ordered AuIn1.5Al0.5 (P-4m2, No. 115) was studied in r²SCAN, where its density of electronic states at ε_F equals 0.32 per eV per atom. Within r²SCAN, BaYbAgS3 (C2/m, No. 12) is found to have a density of electronic states at ε_F of 0.75 per eV per atom. Pd5Al6 (Immm, No. 71) was studied in r²SCAN, where its density of electronic states at ε_F equals 0.30 per eV per atom. Within r²SCAN, MoRhPt (Imm2, No. 44) is found to have a density of electronic states at ε_F of 0.59 per eV per atom. NiSbTe3 (C2/m, No. 12) was studied in r2SCAN+rVV10, where its density of electronic states at ε_F equals 0.51 per eV per atom. Ca2SbSe (C2/m, No. 12) was studied in r2SCAN+rVV10, where its density of electronic states at ε_F equals 0.29 per eV per atom. Nb3V8In (P3m1, No. 156) was studied in r²SCAN, where its density of electronic states at ε_F equals 1.00 per eV per atom. Sr2CuZn3 (Fmmm, No. 69) was studied in r²SCAN, where its density of electronic states at ε_F equals 0.66 per eV per atom. Sr2Pd2Bi (Immm, No. 71) was studied in r2SCAN+rVV10, where its density of electronic states at ε_F equals 0.43 per eV per atom. Fe2Ni3Rh3 (Pmmm, No. 47) was studied in r²SCAN, where its density of electronic states at ε_F equals 0.65 per eV per atom. Within r²SCAN, La2Pd3GaSi4 (P-4m2, No. 115) is found to have a density of electronic states at ε_F of 0.33 per eV per atom. Within r²SCAN, Sr2Ni4Ga3Ge (P-4m2, No. 115) is found to have a density of electronic states at ε_F of 0.58 per eV per atom.